Task: estimate the PBEsol result for the (11-20) surface of Rb2LiAlF6 (P-3m1) (11.7 Å film).
Answer: EA 1.48 eV

Q: What does r²SCAN give for the (100) facet of NaAg2Cl3 (#139) (7.8 Å film)?
A: The EA is 3.42 eV.

Task: estimate the rVV10 result for a nanosheet of germanium(II) iodide (GeI2) (#166) (3 layers).
Answer: EA 4.04 eV

Task: estimate the WC result for the (100) facet of germanium disulphide (GeS2) (#43) (11.9 Å film) (remark: doubtful: the cells may differ in a second way, such as a distortion that only some of them made, so their differences needn't come from the stated change).
Answer: EA 4.19 eV

Q: What does PBEsol give for the (110) surface of BaZrWN4 (P21/m) (8.0 Å film) (remark: doubtful: the cells may differ in a second way, such as a distortion that only some of them made, so their differences needn't come from the stated change)?
A: The EA is 2.03 eV.

Q: What does r²SCAN give for a neutral Te vacancy (3-fold site) in a sheet of Te2Se (48-atom cell) (remark: doubtful)?
A: The EA is 4.84 eV.

Task: estimate the HISS result for the (100) facet of BeGeN2 (#33) (12.9 Å film).
Answer: EA 3.39 eV

Task: estimate the r2SCAN+rVV10 result for the (0001) facet of CsMo3S3 (#176) (8.8 Å film).
Answer: EA 4.03 eV

Q: What does MS1 give for the point defect V_Te^0 (site 7 of 9) in a sheet of Bi3InSb2Te9 (30-atom cell)?
A: The EA is 4.47 eV.

Task: estimate the r2SCAN+D3(BJ)-ATM result for the (100) facet of SrSnS2 (#11) (4.2 Å film).
Answer: EA 2.23 eV

Task: estimate the HSE06 result for a nanosheet of Zr3S2Se4.
Answer: EA 4.95 eV

Task: estimate the PBEsol result for the (100) facet of beta-silver gallate (8.2 Å film).
Answer: EA 5.37 eV